DFT results

orthorhombic GeSn3TeSe3 in Immm / SG4 (remark: doubtful: it includes the strain energy of another functional's geometry) / relative energy vs. Amm2 ordering: -1.633 meV per atom
monoclinic Nb4W2Si3Ge in Cm / r2SCAN+SOC (remark: doubtful: it includes the strain energy of another functional's geometry) / relative energy vs. Amm2 ordering: 1.247 meV per atom
monoclinic Fe2CoNiB4 in Pm, Pm configuration / TM (remark: doubtful: it includes the strain energy of another functional's geometry) / relative energy vs. Amm2 ordering: -4.055 meV per atom
orthorhombic Sr3Pd3Ga2Sn in Imm2 / HSE06 (remark: doubtful: it includes the strain energy of another functional's geometry) / relative energy vs. Amm2 ordering: 6.052 meV per atom